{"compound": "Fe3 Mn2 Ni1 O24 P6", "space_group": "No. 1", "method": "r²SCAN+U", "hole mass (at 12° from [011]) [m_e]": 2.9, "hole mass (at 7° from [01−1]) [m_e]": 8.2, "hole mass (at 11° from the normal to the bc plane) [m_e]": 13}
{"compound": "Ag1 Au1 In2 S4", "space_group": "No. 121", "method": "HSE06", "calculated least direct gap [eV]": 0.78, "calculated band gap with spin-orbit coupling [eV]": 0.69, "calculated least direct gap with spin-orbit coupling [eV]": 0.69}
{"compound": "ordered Mg₃Ga₀.₅Al₀.₅", "space_group": "No. 38", "method": "r2SCAN", "states at the Fermi level per eV per atom of its element (Ga 4s)": 0.10, "states at the Fermi level per eV per atom of its element (Ga 4p)": 0.57, "states at the Fermi level per eV per atom of its element (Al 3p)": 0.53}
{"compound": "Mg2TiNbN4", "space_group": "P2/m", "method": "r2SCAN", "shear modulus [GPa]": 163, "Young's modulus [GPa]": 392, "Poisson ratio": 0.20, "density [g/cm³]": 5.04, "hydrostatic bulk modulus [GPa]": 220, "universal anisotropy index": 0.20}
{"compound": "TaAg2Au8", "space_group": "Immm", "method": "r2SCAN", "electrons per atom (filled shells, Ta 5d)": 4.1, "band centre from the Fermi level (filled shells, Ta 5d) [eV]": -3.30, "electrons per atom (filled shells, Ag 4d)": 9.9, "band centre from the Fermi level (filled shells, Ag 4d) [eV]": -4.34, "electrons per atom (filled shells, Au 5d)": 9.7, "band centre from the Fermi level (filled shells, Au 5d) [eV]": -4.86}
{"compound": "monoclinic FeNbO4", "space_group": "P2/c", "method": "r²SCAN+U", "electrons per atom (filled shells, Fe 3d)": 5.6, "band centre from the valence band top (filled shells, Fe 3d) [eV]": -5.74, "electrons per atom (filled shells, Nb 4d)": 2.5, "band centre from the valence band top (filled shells, Nb 4d) [eV]": -3.78, "electrons per atom (filled shells, O 2p)": 5.0, "band centre from the valence band top (filled shells, O 2p) [eV]": -2.57}
{"compound": "As1 Ba1 Cd1 F1", "space_group": "No. 129", "method": "r2SCAN", "field gradient Vzz (As) [×10²¹ V/m²]": 2.10, "field gradient's asymmetry (As)": 0.00, "quadrupole coupling size (As) [MHz]": 15.8, "highest NQR line (As) [MHz]": 7.88, "field gradient Vzz (F) [×10²¹ V/m²]": 0.056, "field gradient's asymmetry (F)": 0.00}
{"compound": "La2 Mg1 O6 Zr1", "space_group": "No. 14", "method": "r2SCAN", "elastic constant (C46) [GPa]": 5.6}
{"compound": "Na₂Se·5H₂O", "space_group": "No. 63", "method": "r²SCAN+rVV10", "volume [Å³/atom]": 10.0}
{"compound": "Ba2AlSi", "space_group": "P21/m", "method": "r2SCAN", "states at the Fermi level per eV per atom of its element (Ba 5d)": 0.46, "states at the Fermi level per eV per atom of its element (Al 3p)": 0.40, "states at the Fermi level per eV per atom of its element (Si 3p)": 0.13}
{"compound": "O4 Ta1 Zr1", "space_group": "No. 109", "method": "r2SCAN", "quadrupole coupling size (Ta) [MHz]": 579, "highest NQR line (Ta) [MHz]": 118}
{"compound": "Mo1 Pd3", "space_group": "No. 166", "method": "r2SCAN", "electrons per atom (filled shells, Mo 4d)": 5.1, "band centre from the Fermi level (filled shells, Mo 4d) [eV]": -2.81, "electrons per atom (filled shells, Pd 4d)": 9.3, "band centre from the Fermi level (filled shells, Pd 4d) [eV]": -2.98}